Task: estimate the r²SCAN result for hexagonal MnFe3 intermetallic in P63/mmc.
Answer: unscreened Drude plasma energy 3.04 eV, minimum Drude plasma frequency over polarization directions 2.81 eV, first (lowest) plasmon energy 13.59 eV, opaque-surface solar absorptance α_sol 38 %, visible light transmittance of a 10 nm film 14 % and width of the hyperbolic frequency range 0.00 eV

Q: What does r2SCAN+rVV10 give for NpOBr in R-3m?
A: The largest on-site spin moment (sphere-integrated) is 3.30 μ_B.